Simulation summary

[r2SCAN+rVV10] α-quartz SiO2(0001) with 9.7 geminal silanols per nm², band of the O-H stretch of hydrogen-bonded OH bonded to Si (the higher in wavenumber of 2 such; one mode per cell) at the reacting site after the step O-H* + SiMe3(NMe2) → O-SiMe3* + HNMe2, 1.4 nm² cell (remark: such values missed their lab check in r2SCAN+rVV10; the product may have lower forms; rough for a hydrogen-bonded group): anharmonic wavenumber (Morse estimate) = 3271 cm-1